otherwise H-terminated Si(110), band of the scissor of SiH2 bonded to Ge and Si (one mode per cell) at the reacting site after the step Si2H6(g) → Si2H5* + H* (at two bonded surface atoms (bare Si and bare Ge)), cell area 1.3 nm²
functional: r2SCAN+rVV10
remark: not checked against measurements; the product may have lower forms
IR intensity per cell with the field normal to the surface: 8.3 km/mol

α-cristobalite SiO2(101) with 4.9 single silanols per nm², band of the umbrella of CH3 bonded to O (3 modes per cell) at the reacting site before the step O-Hf(OMe)3* + H2O → O-Hf(OH)(OMe)2* + MeOH (earlier: Hf(OMe)4 monomer binds at O-H and loses OMe as MeOH), 1.6 nm² cell
functional: GGA-PBEsol
remark: not checked against measurements
IR intensity per cell with the field normal to the surface: 0.4 km/mol